| crystal | symmetry | method | result |
|---|---|---|---|
| K2Hg2PSb | P-6m2, No. 187 | MACE-MPA-0+D3(BJ) (machine-learned potential) | V/N 30.1 Å3/atom |
| YVZr2 | P3m1 | LDA | density of electronic states g(E) within roughly 0.4 eV on either side of the Fermi level 1.479 states/eV per atom; spin polarization P close to the Fermi level 0.78 %; maximum local spin moment 0.951 Bohr magnetons |